Task: estimate the PBEsol on r2SCAN+rVV10 geometries result for an MFM capacitor at V = 0 (film: Pca21 Hf0.5Zr0.5O2 (001), both electrodes: Mo (110)) (8 cation planes thick, ordered alloy, bcc Mo strained to fit the film, abrupt single-domain model, polarization counted from cubic fluorite, with Nb in place of the metal of the electrode's first plane at its top interface, at the top electrode) (remark: the same calculation in r2SCAN+rVV10 missed its lab check; includes any change in the interface's bonding).
Answer: change in the electron barrier on polarization switching (pointing away from the electrode minus toward it) -0.15 eV